Computed values

trigonal Mn2Fe5Co intermetallic (space group P3m1), zinc-for-manganese substitution (next to 6 Fe and 6 Mn), 12.5% Zn-doped
functional: HLE17
density of states within about 0.4 eV of the Fermi level: 0.869 states/eV per atom
spin polarisation near the Fermi level: -72.36 %
net spin moment of the cell: 88.89 μB
largest spin moment on one atom: 3.786 μB

2H-TaSe2 (space group P63/mmc), Sr substituting for Ta, 1 in 8
functional: rMS-RPBEl
remark: doubtful: the cells may differ in a second way, such as a distortion that only some of them made, so their differences needn't come from the stated change
density of states within about 0.4 eV of the Fermi level: 0.599 states/eV per atom